First-principles data

compound, symmetry, system, functional, remark, result
amorphous InGaZnO₄ with a low mass density of 4.75 g cm⁻³, -, "Zn atom (bonded to 4 O; to 3 O without the defect; 3.18 Å from the defect) at an O vacancy holding one H (charge +1; as H on metal; the missing O was bonded to 1 In and 2 Ga; nearest metals In at 2.0 Å, Ga at 2.7 Å, Ga at 2.9 Å, Zn at 3.2 Å and Zn at 3.3 Å)", LAK on r²SCAN geometries, such values missed their lab check; a learned potential made the glass; includes a lasting rearrangement of the glass, ⁶⁷Zn quadrupole coupling C_Q (eQV_zz/h) 32.8 MHz
Si, -, substitutional K, DD-RSH-CAM, a charge may not be stable; a further charge may be stable, highest thermodynamically stable charge state 1 e
bare copper(111), -, "reaction tBuCOOH → O2CtBu* + H* (by O-H scission; tBuCOOH = pivalic acid), 0.88 nm² cell", RPBE//r²SCAN+rVV10, not checked against measurements, reaction energy from the separated reactants to the adsorbed products 0.13 eV
zinc-blende GaAs, F-43m, "vacancy of As next to interstitial H, charge +1, spin 1/2, about Cs symmetry, nucleus: As with 4 Ga at 2.45 Å, 6.22 Å from the atom with the most spin", r²SCAN on HSE06 geometries, this charge is never the stable one; the isotropic part lacks core polarization; in a test radical the isotropic part was over 25% off the all-electron value, isotropic hyperfine coupling to arsenic-75 55.5 MHz; ⁷⁵As anisotropic hyperfine constant b (A∥ = a + 2b) 5.78 MHz